| compound | symmetry | system | method | result |
|---|---|---|---|---|
| FeTaSc2 | #44 | - | PBEsol | lowest ω_opt(Γ) (< 0 if imaginary) 113.3 cm⁻¹ |
| Co2RuNb | #38 | - | PET-OMat-S (machine-learned potential) | lowest ω_opt(Γ) (< 0 if imaginary) 91.96 cm⁻¹ |
| Al12PtCu | #148 | - | MACE-MPA-0 (machine-learned potential) | lowest ω_opt(Γ) (< 0 if imaginary) 37.68 cm⁻¹ |
| C8H10ClN3O | #2 | at 1 GPa | rVV10 | lowest ω_opt(Γ) (< 0 if imaginary) 50.72 cm⁻¹ |
| Ta5ZrC4 | #156 | - | PET-OMAD-S (machine-learned potential) | lowest ω_opt(Γ) (< 0 if imaginary) -45.19 cm⁻¹ |
| BiSrCs | #129 | - | PET-OMat-S (machine-learned potential) | lowest ω_opt(Γ) (< 0 if imaginary) 30.13 cm⁻¹ |
| Pd2AlPb3 | Fmm2 | - | r²SCAN | lowest ω_opt(Γ) (< 0 if imaginary) 36.20 cm⁻¹ |
| K2TeAt6 | #87 | - | PET-MAD-S 1.6 (machine-learned potential) | lowest ω_opt(Γ) (< 0 if imaginary) 13.51 cm⁻¹ |
| Cu2Ag2Rh3 | #107 | - | SevenNet-0 (machine-learned potential) | lowest ω_opt(Γ) (< 0 if imaginary) 52.09 cm⁻¹ |
| Al5Ga3N7As | #156 | - | PET-MAD-S 1.6 (machine-learned potential) | lowest ω_opt(Γ) (< 0 if imaginary) 26.37 cm⁻¹ |
| Sn2PdCo | #164 | - | PBEsol | lowest ω_opt(Γ) (< 0 if imaginary) 142.1 cm⁻¹ |
| GaCu3Ca2 | #166 | - | PBEsol | lowest ω_opt(Γ) (< 0 if imaginary) 108.3 cm⁻¹ |
| CsGeSbCl6 | P312 | - | PBEsol | lowest ω_opt(Γ) (< 0 if imaginary) -77.90 cm⁻¹; ε_∞ (isotropic average) 3.397; static refractive index n(0) averaged over directions 1.843; n_e − n_o -0.242 |
| Ni4PdPtFe2 | #123 | - | PBEsol | lowest ω_opt(Γ) (< 0 if imaginary) 119.2 cm⁻¹ |
| montroydite (HgO) | Pnma | - | PET-OMat-S+D3(BJ) (machine-learned potential) | lowest ω_opt(Γ) (< 0 if imaginary) 40.33 cm⁻¹ |
| C14H12N2O4 | #2 | at 6 GPa | rVV10 | lowest ω_opt(Γ) (< 0 if imaginary) 88.97 cm⁻¹ |
| Al2CuRh | #123 | - | WC | lowest ω_opt(Γ) (< 0 if imaginary) 135.3 cm⁻¹ |
| AlTaSi | #151 | - | PET-OMat-S (machine-learned potential) | lowest ω_opt(Γ) (< 0 if imaginary) 83.55 cm⁻¹ |
| Ir4CoAl5 | P4/mmm | - | SevenNet-0 (machine-learned potential) | lowest ω_opt(Γ) (< 0 if imaginary) 42.89 cm⁻¹ |
| Rh2ScLuTe2 | #115 | - | PBEsol | lowest ω_opt(Γ) (< 0 if imaginary) 109.1 cm⁻¹ |
| ZrPo | #194 | +0.5% uniaxial strain along [1-100] | PET-MAD-S 1.6 (machine-learned potential) | lowest ω_opt(Γ) (< 0 if imaginary) 95.95 cm⁻¹ |
| In3Sc3Sb2S4 | #2 | - | PET-OMat-S (machine-learned potential) | lowest ω_opt(Γ) (< 0 if imaginary) -43.51 cm⁻¹ |
| La3O | #182 | - | SevenNet-l3i5 (machine-learned potential) | lowest ω_opt(Γ) (< 0 if imaginary) 10.22 cm⁻¹ |
| ordered AuBSTe0.5Se0.5 | #5 | - | PBEsol | lowest ω_opt(Γ) (< 0 if imaginary) 41.59 cm⁻¹ |
| In2Au3Pd2 | #12 | - | r²SCAN | lowest ω_opt(Γ) (< 0 if imaginary) 52.28 cm⁻¹ |
| antiperovskite SnBa3O | - | -1.5% uniaxial strain along [001] | MACE-MPA-0 (machine-learned potential) | lowest ω_opt(Γ) (< 0 if imaginary) 42.28 cm⁻¹ |
| AgTi3 | #221 | - | EAM (force field) | lowest ω_opt(Γ) (< 0 if imaginary) 142.7 cm⁻¹ |
| SnCdNa2Cl6 | #146 | - | PET-OMat-S (machine-learned potential) | lowest ω_opt(Γ) (< 0 if imaginary) 67.06 cm⁻¹ |
| TaTiRuO6 | #102 | - | PET-OMat-S (machine-learned potential) | lowest ω_opt(Γ) (< 0 if imaginary) 56.38 cm⁻¹ |
| Hf2TaPb3O9 | #164 | - | MACE-MPA-0 (machine-learned potential) | lowest ω_opt(Γ) (< 0 if imaginary) -55.97 cm⁻¹ |
| C8O4Te2 | #58 | - | rVV10 | lowest ω_opt(Γ) (< 0 if imaginary) 21.25 cm⁻¹ |
| ScPS2Se2 | #1 | - | PBEsol | lowest ω_opt(Γ) (< 0 if imaginary) 58.20 cm⁻¹ |